DFT results

PBEsol ΔSCF on r2SCAN+rVV10 geometries predicts that a surface Hf atom (bonded to 6 O, and to Br of the adsorbate; 3.1 Å below the adsorbate-free surface's top heavy atom) beside intact adsorbed HfBr4 on amorphous HfO2 with 6.7 OH groups/nm² (adsorbed at a surface density of 0.84 × 10¹⁴ per cm²) (remark: its lab check passed, but had no case like this; one small patch, and a learned potential made the glass; its calibration, in a metal, may not carry over; less sure for a transition metal in a compound) has a Hf 4f7/2 core ionization energy (relative to the vacuum level of the surface with no adsorbate, calibrated using one experimental peak) of 20.62 eV.